Calculated properties

We ran r²SCAN+rVV10 on a free-standing (100) film of 2 cation layers cut from non-polar orthorhombic (Pbcn) HfO2 (indexed on a 4.9 × 5.7 × 5.2 Å cell, bare) (remark: not checked against measurements; the film left that phase as it relaxed, and what it became depends on the search) and found that its effective co-ordination number of cation layer 1, counting inwards from each face and averaging the two is 5.0.